When Cu13Al2SnS16 [Pmm2] is calculated with DFT-r2SCAN, the modulus of rigidity is 27 GPa and the Young modulus is 74 GPa.